{"formula": "Cd₃Ga₂HfO₈", "sg": "Cm, monoclinic", "case": "neutral O-site vacancy (VO) (site 2 of 8), 28 atoms per supercell", "xc": "HSE06", "calculated maximum gap around the Fermi energy [eV]": 1.008, "calculated E_LUMO − E_HOMO [eV]": 0.994}
{"formula": "Co₂NiRu", "sg": "P-6m2, hexagonal", "xc": "PBEsol", "elastic tensor component C12 [GPa]": 185.2, "elastic tensor component C13 [GPa]": 148.0, "elastic tensor component C33 [GPa]": 436.2, "elastic tensor component C44 [GPa]": 107.8, "largest on-site spin moment [μB]": 1.325, "Hill-averaged Poisson ratio": 0.290}
{"formula": "Cd3ZnS4", "sg": "R3m", "case": "(11-20) surface, 6.0 Å film", "xc": "BEEF-vdW", "E_vac − E_CBM [eV]": 4.3}
{"formula": "Ge₂TaZr₂", "sg": "P4/mbm, tetragonal", "case": "(101) slab, thickness t = 9.9 Å", "xc": "PBEsol", "calculated energy gap [eV]": 0.0}
{"formula": "Cu₃InO₆", "sg": "C2/m, monoclinic", "case": "Au-for-Cu substitution (AuCu) (4-fold site), substituted fraction x = 1/9", "xc": "HISS", "average DOS within approximately ±0.4 eV of the Fermi level [states/eV per atom]": 0.000, "total spin magnetic moment of the cell [μB]": 12, "largest on-site spin moment [μB]": 1.144}
{"formula": "Au₈Ga₃Sn₂", "sg": "C2/m, monoclinic", "case": "(100) slab, thickness t = 20.0 Å", "xc": "r2SCAN", "average DOS within approximately ±0.2 eV of the Fermi level [states/eV per atom]": 0.355}
{"formula": "BrIPb", "sg": "Pnma, orthorhombic", "case": "(001) slab, thickness t = 10.6 Å", "xc": "PBEsol+D3(BJ)", "remark": "doubtful: it includes the strain energy of another functional's geometry", "E_surf [J m-2]": 0.5}
{"formula": "Pd3In", "sg": "Pmmn", "case": "(100) surface, 9.2 Å film", "xc": "HSE06", "remark": "doubtful: it includes the strain energy of another functional's geometry", "E_surf [J m-2]": 1.2}
{"formula": "CoF₆Pt", "sg": "P-31c, trigonal", "case": "neutral Co self-interstitial (Coᵢ), 48 atoms per supercell", "xc": "PBEsol", "total spin magnetic moment of the cell [μB]": 19, "largest on-site spin moment [μB]": 2.589}
{"formula": "AsBaCaPSn", "sg": "Cmc2₁, orthorhombic", "xc": "PBEsol", "remark": "doubtful", "electron band mass [m0]": 0.29}
{"formula": "LiPbRhTi", "sg": "F-43m, cubic", "xc": "PBEsol+SOC", "V/N [Å³/atom]": 16}
{"formula": "CuPbTe₂", "sg": "P4/nmm, tetragonal", "xc": "PBEsol", "V/N [Å³/atom]": 28}
{"formula": "Pt2Ni3B2", "sg": "C2/m", "xc": "HSE06", "average DOS within approximately ±0.4 eV of the Fermi level [states/eV per atom]": 0.327}
{"formula": "AgSb3", "sg": "R-3m", "xc": "rMS-RPBEl", "average DOS within approximately ±0.2 eV of the Fermi level [states/eV per atom]": 0.498, "mean Fermi speed [10⁵ m/s]": 10.19}
{"formula": "Mn2Cr3AlSe8", "sg": "R-3m", "case": "S substituting for Se (next to 3 Cr and 1 Mn), 1 in 16", "xc": "HSE12", "calculated maximum gap around the Fermi energy [eV]": 1.488, "calculated E_LUMO − E_HOMO [eV]": 1.488, "total spin magnetic moment of the cell [μB]": 38, "largest on-site spin moment [μB]": 4.547}
{"formula": "CdPb₂Se₃", "sg": "P-3m1, trigonal", "case": "(10-10) slab, thickness t = 14.6 Å", "xc": "r2SCAN", "E_surf [J m-2]": 0.4}
{"formula": "B₃Ir", "sg": "P6₃/mmc, hexagonal", "case": "neutral B-site vacancy (VB) (4-fold site), supercell size: 32 atoms, chemical potential limit: Ir-rich", "xc": "PBEsol", "formation energy E_f [eV]": 0.7}
{"formula": "FeTi₄Zn", "sg": "P4/mmm, tetragonal", "xc": "TM", "average DOS within approximately ±0.4 eV of the Fermi level [states/eV per atom]": 0.810}
{"formula": "Fe₆HfV₆W₄Zr₇", "sg": "R3m, rhombohedral", "xc": "PBEsol", "average DOS within approximately ±0.4 eV of the Fermi level [states/eV per atom]": 1.181, "DOS spin polarization near E_F [%]": -7.31, "largest on-site spin moment [μB]": 0.953, "alloy formation enthalpy from the R-3m parent compounds Zr₄V₃Fe₃W₂ and Hf₄V₃Fe₃W₂ [meV/atom]": 0.689}
{"formula": "L12 trinickel aluminide", "case": "Li-for-Al substitution (LiAl), substituted fraction x = 1/8", "xc": "PBEsol", "unit-cell parameter a [Å]": 3.514, "average bond length at the dopant site (12 nearest neighbors) [Å]": 2.483, "per-atom volume change ΔV/V_0 [%]": -0.440}
{"formula": "AgCrTi₂", "sg": "P4/mmm, tetragonal", "xc": "r2SCAN", "average DOS within approximately ±0.4 eV of the Fermi level [states/eV per atom]": 0.886}
{"formula": "MAX-phase niobium gallium carbide", "case": "(11-20) slab, thickness t = 4.7 Å", "xc": "r2SCAN", "average DOS within approximately ±0.2 eV of the Fermi level [states/eV per atom]": 0.421}
{"formula": "As₅BGa₂In₂", "sg": "Cm, monoclinic", "case": "(010) slab, thickness t = 7.9 Å", "xc": "HSE06", "calculated lowest direct bandgap [eV]": 1.410}
{"formula": "FS₂SnSr", "sg": "P4/nmm, tetragonal", "xc": "PBEsol", "remark": "without LO-TO splitting", "top zone-centre optical mode [cm^-1]": 375}
{"formula": "CdF₄Ni", "sg": "Cmmm, orthorhombic", "xc": "LDA+U", "electron band mass [m0]": 0.46}
{"formula": "CaGaRh₂Si", "sg": "I4mm, tetragonal", "xc": "r2SCAN", "ΔH_f [eV atom⁻¹]": -0.9}
{"formula": "AsIn₄N₃", "sg": "P3m1, trigonal", "case": "(11-20) slab, thickness t = 5.5 Å", "xc": "N12", "ionization potential [eV]": 4.7}
{"formula": "BHf₄In₂N", "sg": "P-3m1, trigonal", "xc": "PBEsol", "ΔH_f [eV atom⁻¹]": -0.8}
{"formula": "AgNi₄S₈", "sg": "F-43m, cubic", "case": "(001) slab, thickness t = 9.6 Å", "xc": "PBEsol", "work function Φ [eV]": 5.5}
{"formula": "manganese disulphide", "sg": "P-3m1, trigonal", "case": "two-dimensional structure, 2L", "xc": "LDA", "energy of cleavage [J m-2]": 0.3}
{"formula": "AlAsB₃P₃", "sg": "Pm, monoclinic", "case": "neutral As-site vacancy (VAs), 32 atoms per supercell", "xc": "r2SCAN", "total spin magnetic moment of the cell [μB]": 0.926, "largest on-site spin moment [μB]": 0.308}
{"formula": "RbTlS", "sg": "R3m", "xc": "r2SCAN", "calculated maximum gap around the Fermi energy [eV]": 1.841, "calculated E_LUMO − E_HOMO [eV]": 1.841}